compound & symmetry & system & functional & remark & result \\
\hline
rock-salt zinc oxide & - & point defect V$_{\mathrm{Zn}}^{×}$, supercell size: 32 atoms & optB88-vdW & - & net spin magnetic moment per cell 1.911 Bohr magnetons; largest atomic spin magnetic moment 0.109 Bohr magnetons \\
La$_2$CN$_3$Cl & Cmmm & point defect Te$_{\mathrm{Cl}}$, 1 out of 4 & HSE06 & doubtful & net spin magnetic moment per cell 0.999 Bohr magnetons \\
MnS$_2$O$_6$F$_2$ (manganese(II) fluorosulfate) & P$\bar{3}$ & point defect V$_{\mathrm{F}}^{×}$, supercell size: 33 atoms & LDA & - & net spin magnetic moment per cell 14 Bohr magnetons; largest atomic spin magnetic moment 4.629 Bohr magnetons \\
Sr2SnI6 & R-3m & Bi substituting for Sn, 1 in 4 & MVS & - & net spin magnetic moment per cell 1.008 Bohr magnetons; largest atomic spin magnetic moment 0.422 Bohr magnetons \\